Simulation summary

Tricarbonyl(trimethylenemethane)ruthenium adsorbed on a full inhibitor layer of aniline (bound by aniline → C6H6N* + H*; 1.4 per nm²), less one molecule per cell, on dried amorphous SiO₂ with 1.4 × 10¹⁴ free OH/cm² and strained, exposed surface Si (simulation cell cross-section 1.45 nm²) was studied in transition-state theory on r2SCAN+rVV10 (remark: not checked against measurements; one patch of a glass that a learned potential made; the slab has a lower form; with estimated vibrations), where its Arrhenius parameter Ea of molecular desorption at 250 °C equals 0.55 eV, its log10 of the attempt frequency for molecular desorption in s⁻¹ at 250 °C equals 17.6, its base-10 logarithm of the rate constant for desorption of the intact molecule in s⁻¹ at 150 °C equals 10.9, its base-10 logarithm of the rate constant for desorption of the intact molecule in s⁻¹ at 250 °C equals 12.2 and its base-10 logarithm of the rate constant for desorption of the intact molecule in s⁻¹ at 350 °C equals 13.1.